Simulation summary

With the study of a defect (r2SCAN, against HSE06's band edges, with one trapped carrier's self-interaction removed), we obtain for the Zn_{Ga} defect in langasite-type La₃Ga₅SnO₁₄ a defect's formation energy in mid-gap, under the growth that favours it of 0.87 eV.
Calculations on Be on Al's site in AgAlSnSe4 (Imma) with the study of a defect (r2SCAN, against HSE06's band edges) yield a defect's formation energy in mid-gap, under the growth that favours it of 1.58 eV.
With the study of a defect (r2SCAN, against HSE06's band edges), we obtain for the Hᵢ defect in hexagonal diamond Si a defect's formation energy in mid-gap, under the growth that favours it of 2.26 eV.
Calculations on the Hᵢ defect in As₂Te₃ (#14) with the study of a defect (r2SCAN+rVV10, against HSE06's band edges) yield a defect's formation energy in mid-gap, under the growth that favours it of 1.32 eV.
With the study of a defect (r2SCAN, against HSE06's band edges), we obtain for the Fᵢ defect in La₂MoO₆ (#142) a defect's formation energy in mid-gap, under the growth that favours it of 1.78 eV and a mid-gap cost of interstitial F from its element of -1.51 eV.
Calculations on the Hᵢ defect in weberite-type Y₃TaO₇ (#20) with the study of a defect (r2SCAN, against HSE06's band edges) yield a defect's formation energy in mid-gap, under the growth that favours it of 0.77 eV.
Calculations on the N_{O} defect in Ca₂As₂O₅ (#62) with the study of a defect (r2SCAN, against HSE06's band edges) yield a defect's formation energy in mid-gap, under the growth that favours it of 1.53 eV.
With the study of a defect (r2SCAN, against HSE06's band edges), we obtain for the Hᵢ defect in GeSi₃C₄ (#121) a defect's formation energy in mid-gap, under the growth that favours it of 2.50 eV.
With the study of a defect (r2SCAN+rVV10, against HSE06's band edges), we obtain for the Si_{Ga} defect in Ga₂Te₃ (#82) a defect's formation energy in mid-gap, under the growth that favours it of -0.24 eV.
With the study of a defect (r2SCAN, against HSE06's band edges, with one trapped carrier's self-interaction removed), we obtain for the Hᵢ defect in BaTi₂O₅ (#5) a defect's formation energy in mid-gap, under the growth that favours it of -0.25 eV.
With the study of a defect (r2SCAN, against HSE06's band edges), we obtain for the P_{S} defect in K₂Li₂Zn₃S₅ (#82) a defect's formation energy in mid-gap, under the growth that favours it of 0.95 eV, a peak energy of the acceptor's emission of 1.60 eV and a defect's classical barrier to capture of 0.95 eV.
With the study of a defect (r2SCAN, against HSE06's band edges), we obtain for the Hᵢ defect in AgTaS₃ (#62) a defect's formation energy in mid-gap, under the growth that favours it of 0.70 eV.